DFT results

Calculations on SnSiO4 (F-43m) with PBE0@PBE yield a calculated band gap of 5.46 eV.